Calculated properties

tetragonal Ru₂CuAl in P4/mmm | PET-OMat-S (machine-learned potential) (remark: without LO-TO splitting) | ω_max(Γ): 332 cm⁻¹